PdPt7 (space group Fm-3m) by linear response in PBEsol → electron-phonon coupling λ 0.47
C2Cl2O4Pb2 (space group C2/m) by r²SCAN → electronic permittivity 4.23, lowest optical vibration 34 cm⁻¹, highest vibration at Γ, with the longitudinal shift 1731 cm⁻¹
CsInH4 (space group I41/amd) by r2SCAN+rVV10 → volume 19.9 Å³ per atom
BiCr3S6 (space group C2/m) by r²SCAN → calculated least direct gap 0.80 eV
AsLiNb (space group Pnma) by r²SCAN → density 6.38 g/cm³, cohesive energy 4.24 eV/atom, states at Fermi level 0.285 per eV per atom
BaMgSi (space group Pnma) by HSE → calculated least direct gap 0.35 eV
HgO3V (space group P-1) by r2SCAN+D4 → density 6.95 g/cm³
Br4RbTl3 (space group Im-3m) by Pollmann-Büttner model on r2SCAN+rVV10, with the ions' screening → binding energy of the direct exciton with the ions' screening 0.0213 eV, radius of the direct exciton with the ions' screening 19.5 Å
AlDy2Si2 (space group Immm) by PBEsol, at 300 K with vibrations → volume at 300 K with vibrations by PBEsol 19.92 Å³ per atom
H2Li2Pd (space group I4/mmm) by vdW-DF-cx → net moment 0.00 μB per atom
K2Ag6S7 (space group P3) by r²SCAN → net moment 0.00 μB per atom
Ti2AsPo2 (space group R-3m) by r2SCAN+rVV10 → net moment 0.00 μB per atom
IrLaSi (space group P2_13) by r²SCAN → density 9.05 g/cm³, energy above competing phases -68 meV/atom, cohesive energy 6.34 eV/atom, states at Fermi level 0.31 per eV per atom
HfO3Pb (space group R3c) by r²SCAN → density-of-states mass of the electrons 0.82 mₑ, electron mass in the lightest direction 0.38 mₑ, electron mass in the heaviest direction 0.39 mₑ, electrons' distance to the next band at their edge 1.40 eV, density-of-states mass of the holes 2.68 mₑ, hole mass in the lightest direction 1.04 mₑ
CuSe2Y (space group P3m1) by HSE → calculated band gap 1.96 eV
BO3Sb (space group R3c) by r²SCAN → net moment 0.00 μB per atom
OSn (space group Cmcm), gap: HSE06, wavelength: 589, thickness: 500 by r2SCAN+rVV10 → calculated Kane energy of the transition across the least direct gap 0.11 eV
AlF3H3K2Li (space group R-3m) by r2SCAN+rVV10 → density 2.38 g/cm³, energy above competing phases -1 meV/atom, cohesive energy 3.65 eV/atom
Ni2Pb13Rh2Y3 (space group P4_232) by r²SCAN → volume 24.8 Å³ per atom
K2Li2O7Se2 (space group Pc) by evGW0 from r2SCAN → least direct gap by evGW0 7.85 eV
Au2CaPd4Y (space group Pmm2) by r²SCAN → energy of formation -0.72 eV per atom
BaNi2Sb2 (space group I4/mmm), wavelength: 633, thickness: 10 by PBEsol, for the best-conducting or the mean polarisation (remark: above a zero of ε1 at 0.96 eV that is too damped to count) → energy of the lowest plasmon for the best-conducting or the mean polarisation 11.97 eV
Ca4N3Pt (space group Amm2) by r2SCAN+rVV10 → density 4.21 g/cm³, cohesive energy 4.55 eV/atom, states at Fermi level 0.183 per eV per atom
As2HgNa2Sr (space group Pmc2_1) by r²SCAN → volume 25.1 Å³ per atom